polar orthorhombic (Pca21) HfO2 with Al on 6.25% of the cation sites and compensating vacancies on 1.56% of the O sites, clamped to the polar phase's (111) plane at +3% biaxial strain, in its own lowest orientation, one quasi-random Hf30Al2O63 cell | LDA (remark: not checked against measurements; the best-oriented polar phase is strongly distorted) | excess energy over the monoclinic thin film 39.1 meV per formula unit